Crystal & Symmetry & Case & Method & Remark & Result \\
\hline
an extra Mg atom in hydrogenated amorphous silicon carbonitride (SiCN:H) with 39% H & - & charge 0, mean over cells' lowest sites & HSE06 on r2SCAN geometries & not checked against measurements; the glass is a bond-switching model & solution energy relative to a free Mg atom -1.45 eV \\
metallic silver & Fm-3m, cubic & decohesion between adjacent (100) planes, fracture between adjacent planes of atoms initially 2.05 Å apart & PBEsol on rescaled r2SCAN geometries & not checked against measurements & ideal work of separation to form two surfaces relaxed with (1×1) periodicity 2.25 J m-2; unrelaxed cleavage energy (total for both faces) 2.25 J m-2; rigid-block cohesive strength estimated at the separation of maximum traction in r2SCAN 14.9 GPa \\